compound & space group & theory & result \\
\hline
C1 Ti3 & P$\bar{6}$m2, No. 187 & r²SCAN & formation energy per atom -0.52 eV per atom \\
ordered AlSb$_{0.375}$As$_{0.625}$ & P$\bar{4}$2m, No. 111 & r2SCAN+rVV10 & average volume per atom 25.0 Å³ per atom \\